Computed values

Compound	Space group	Case	Functional	Remark	Result
As3 Ga1 In3 P1	Cm, #8	ε_biax = +2% in the (001) plane	r2SCAN meta-GGA	-	maximum first-shell bond length around phosphorus 2.610 Å; out-of-plane strain normal to (001) -1.668 %
Ga4 N3 P1	R3m, #160	at p = 8 GPa	GFN1-xTB (tight binding)	-	cell volume per atom 14 Å^3/atom
L10 VRh	-	at p = 6 GPa	r2SCAN meta-GGA	-	density of states within about 0.2 eV of the Fermi energy 1.010 states/eV per atom; Fermi velocity averaged over the Fermi surface 4.665 10⁵ m/s
HfCrIr6	P4/mmm	on the lattice of HfCrPt6	PBEsol+DMFT	-	largest screened d-shell local moment in the paramagnetic phase 0.770 Bohr magnetons; largest instantaneous d-shell magnetic moment 2.235 Bohr magnetons; quasiparticle mass enhancement 1.268
Pb4 Po3 Te1	Pm-3m, #221	-	HSE06 hybrid DFT	-	computed minimum direct band gap 0.666 eV; Voigt–Reuss–Hill shear modulus 24.97 GPa; modulus of elasticity (Hill average) 62.06 GPa; elastic stiffness c11 110.6 GPa; elastic stiffness c12 4.97 GPa; elastic stiffness c44 14.32 GPa
tetragonal silver gallium sulfide	-	+3% uniaxial deformation along [100], cell otherwise fixed	DFT (PBEsol)	-	strain energy E_s 5.029 meV per atom; σ_uniaxial (tensile > 0) 2.702 GPa
Co4 La1 Pb2 Y2	C2/m, #12	-	r2SCAN meta-GGA	doubtful: the average over energy may be far from the value at the Fermi level itself, and can even change the other way	density of states within about 0.2 eV of the Fermi energy 0.676 states/eV per atom
Nb2Re2S7Te	Pm	+1.5% uniaxial strain along [010], other dimensions held	r2SCAN+D3(BJ)	-	average electron effective mass 2.28 mₑ
Ca1 Mg1 Mn4 O10	Amm2, #38	-	HSE06 hybrid DFT	not the ground state	computed band gap 1.9 eV
Ca4 Nb1 O9 Ta1	P3c1, #158	-	HSE06 hybrid DFT	-	computed minimum direct band gap 5.811 eV
Cd2 Mg1 Se4 Zn1	P1, #1	-	r2SCAN meta-GGA	-	average electron effective mass 0.14 mₑ
Cd1 Ge1 K2	Cmcm, #63	at p = 1 GPa	HSE06 hybrid DFT	-	cell volume per atom 33 Å^3/atom
Ir1 Mn1 Ni1 Ta1	Pmmm, #47	-	r2SCAN meta-GGA	doubtful	formation energy per atom -0.4 eV atom⁻¹
Cd1 Cu7	Fm-3m, #225	+1.5% uniaxial deformation along [001], cell otherwise fixed	vdW-DF-cx	-	computed band gap 0.0 eV
Nb3SnO6	P6322	-	MS-B86bl	-	density of states within about 0.4 eV of the Fermi energy 0.424 states/eV per atom
Ge3 La3 Ru2	C2/m, #12	cell parameters taken from La3Ru2Sn3	PET-OMat-S (machine-learned potential)	-	bulk modulus K 37 GPa
CHCl3 (chloroform)	P63, #173	at p = 3 GPa	PET-OMat-S+D3(BJ) (machine-learned potential)	-	cell volume per atom 17 Å^3/atom
Mn1 O3 Zr1	R3c, #161	ε_biax = -0.75% in the (0001) plane	r2SCAN meta-GGA	-	cell volume per atom 12 Å^3/atom
Co1 Cr6 Mo2 Nb2 Ni1	P2/m, #10	-	DFT-LDA	doubtful: it includes the strain energy of another functional's geometry	formation energy per atom 0.0 eV atom⁻¹
Br1 Cd2 Cl3 O4 Pb4	P1, #1	-	DSH	-	computed minimum direct band gap 4.244 eV
Pt1 S4 Sn1	C2/m, #12	-	SCAN+rVV10	-	formation energy per atom -0.6 eV atom⁻¹
MnFe3Pt3Ni	Pmm2	-	DFT (PBEsol)	-	net magnetization 1.7 μ_B/atom
NbRu5C4	P4/mmm	-	TM	doubtful	density of states within about 0.2 eV of the Fermi energy 0.639 states/eV per atom
AlSe (aluminum monoselenide)	-	2D sheet, isotropic in-plane strain of -2%	rev-vdW-DF2	without LO-TO splitting	highest phonon wavenumber at q = 0 (without LO–TO splitting) 462 cm^-1
Ca1 Se4 W1	I41/a, #88	-	GW (G0W0@r2SCAN)	-	threshold energy for strong absorption (10 per micrometer) 2.166 eV; 589 nm reflectivity 32.30 %; refractive index at 589 nm 3.592; optical constant k at λ = 589 nm 0.370; refractive index at 193 nm 1.746; optical constant k at λ = 193 nm 1.762
bcc Fe	Im-3m	+2% biaxial strain in the (110) plane	DFT (PBEsol)	-	M_orb for the most magnetic atomic species 0.047 Bohr magnetons; average in-plane stress (tensile positive) 6.778 GPa
ScGe2 (scandium digermanide)	Cmcm, #63	[100]–[001] shear strain: +2.25%	PET-MAD-S 1.6 (machine-learned potential)	-	strain energy E_s 2.138 meV per atom; shearing stress (τ) 1.655 GPa
Al3 Se2 Te2	C2/m, #12	-	r2SCAN meta-GGA	-	Debye characteristic temperature from elastic data 291.1 K
Cu2 Se3	R-3m, #166	cell parameters taken from Cu2Te3	rVV10	-	density of states within about 0.2 eV of the Fermi energy 0.675 states/eV per atom
S (sulfur)	C2/c, #15	ε_biax = +0.75% in the (100) plane	rev-vdW-DF2	-	average electron effective mass 0.69 mₑ
Ge1 In1 Mg2 Sr1	I4mm, #107	-	PET-OMat-S (machine-learned potential)	-	Voigt–Reuss–Hill shear modulus 26.12 GPa; modulus of elasticity (Hill average) 63.89 GPa; elastic stiffness c11 67.78 GPa; elastic stiffness c12 20.91 GPa; elastic stiffness c13 23.76 GPa; elastic stiffness c33 74.29 GPa
Au1 Cu1 Ni2 Se8	C2/m, #12	cell parameters taken from Ni2CuAuTe8	r2SCAN+rVV10	-	density of states within about 0.4 eV of the Fermi energy 0.490 states/eV per atom